{"formula": "rock-salt GeC", "sg": "Fm-3m", "xc": "PBE", "remark": "doubtful", "density of states within about 0.4 eV of the Fermi energy [states/eV per atom]": 0.362}
{"formula": "tetragonal Ge₂HfNbO₈", "sg": "P422", "xc": "r2SCAN", "density of states within about 0.4 eV of the Fermi energy [states/eV per atom]": 0.186}
{"formula": "Cu3Au-type Au₃Pd", "xc": "PBE", "density of states within about 0.4 eV of the Fermi energy [states/eV per atom]": 0.391}
{"formula": "orthorhombic ordered Ta₀.₅Nb₀.₅N", "sg": "Pmm2", "case": "C(N) (next to 4 Nb and 2 Ta), 6.25% C", "xc": "LDA", "remark": "doubtful", "density of states within about 0.4 eV of the Fermi energy [states/eV per atom]": 0.175}
{"formula": "orthorhombic Ag₃CuNi₂Sn₂", "sg": "Amm2", "xc": "r2SCAN", "density of states within about 0.4 eV of the Fermi energy [states/eV per atom]": 0.460}
{"formula": "Nb2MoN3", "sg": "P-6m2", "case": "S substituting for N (next to 3 Mo and 3 Nb), 1 in 12", "xc": "PBE", "density of states within about 0.4 eV of the Fermi energy [states/eV per atom]": 0.339}
{"formula": "trigonal ordered PtSe₁.₅Te₀.₅", "sg": "P3m1", "xc": "rev-vdW-DF2", "density of states within about 0.4 eV of the Fermi energy [states/eV per atom]": 0.587}
{"formula": "monoclinic CNTaW", "sg": "Cm", "xc": "rSCAN", "density of states within about 0.4 eV of the Fermi energy [states/eV per atom]": 0.090}
{"formula": "Co2FeSi", "sg": "Fm-3m", "case": "Ni substituting for Fe, 1 in 8", "xc": "r2SCAN+rVV10", "remark": "doubtful", "density of states within about 0.4 eV of the Fermi energy [states/eV per atom]": 0.333, "spin polarization near EF [%]": -8.77}
{"formula": "hexagonal Ge₃W₅", "sg": "P6₃/mcm", "case": "v(W)× (8-fold site), 32-atom cell", "xc": "PBEsol", "density of states within about 0.4 eV of the Fermi energy [states/eV per atom]": 0.654}
{"formula": "cubic AlNb₆Sn", "sg": "Pm-3", "xc": "r2SCAN", "density of states within about 0.4 eV of the Fermi energy [states/eV per atom]": 1.130, "highest Γ-point phonon frequency of the simulation cell [1/cm]": 278.1}
{"formula": "Ta3NbS8", "sg": "Pmm2", "case": "P substituting for S (site 1 of 4), 1 in 16", "xc": "PBE+D3(BJ)", "remark": "doubtful", "density of states within about 0.4 eV of the Fermi energy [states/eV per atom]": 0.626}